DFT results

Compound	Symmetry	Case	Functional	Result	measured
Ta	Im-3m	-	DFT (r2SCAN)	theoretical density 16.68 g cm⁻³; decomposition energy ΔE_d (compound minus competing phases) 10 meV atom⁻¹; crystal binding energy relative to isolated atoms 7.90 eV atom⁻¹; density of states at the Fermi level 1.22 per eV per atom	density = 16.65 g/cm³ (initial density of shock-compression samples), cohesive energy = 8.02 eV per atom (sublimation energy)
KAu₄Sn₂	I4̄c2, tetragonal	-	DFT (r2SCAN)	theoretical density 10.68 g cm⁻³; decomposition energy ΔE_d (compound minus competing phases) 23 meV atom⁻¹; crystal binding energy relative to isolated atoms 3.24 eV atom⁻¹; density of states at the Fermi level 0.30 per eV per atom	-
MgSeO4	Cmcm	no spin	DFT (r2SCAN)	theoretical density 3.83 g cm⁻³; crystal binding energy relative to isolated atoms 4.17 eV atom⁻¹	-
BiScS₂	P2₁/m, monoclinic	-	r²SCAN+rVV10	theoretical density 5.37 g cm⁻³; decomposition energy ΔE_d (compound minus competing phases) 47 meV atom⁻¹; crystal binding energy relative to isolated atoms 4.66 eV atom⁻¹; density of states at the Fermi level 0.14 per eV per atom	-
orthorhombic HgO	-	-	rev-vdW-DF2	theoretical density 10.61 g cm⁻³; decomposition energy ΔE_d (compound minus competing phases) -342 meV atom⁻¹	density = 11.14 g/cm³ (298 K)
Li2CaGeO4	I-42m	-	r²SCAN+rVV10	theoretical density 3.71 g cm⁻³; decomposition energy ΔE_d (compound minus competing phases) -23 meV atom⁻¹; crystal binding energy relative to isolated atoms 5.11 eV atom⁻¹	-
anosovite-type Ta₃N₅	-	-	DFT (r2SCAN)	theoretical density 9.94 g cm⁻³; decomposition energy ΔE_d (compound minus competing phases) -114 meV atom⁻¹; crystal binding energy relative to isolated atoms 7.22 eV atom⁻¹	density = 9.85 g/cm³
Zr₄CuC₂N	R3̄m, rhombohedral	-	DFT (r2SCAN)	theoretical density 6.82 g cm⁻³; decomposition energy ΔE_d (compound minus competing phases) 90 meV atom⁻¹; crystal binding energy relative to isolated atoms 6.84 eV atom⁻¹; density of states at the Fermi level 0.51 per eV per atom	-